Calculated properties

When KAu2BiP2 (C2/c) is calculated with r2SCAN+rVV10, the formation energy is -0.2 eV atom⁻¹.

When calcite-type FeBO3 (R-3c) is calculated with HSE06, the computed minimum direct band gap is 3.72 eV.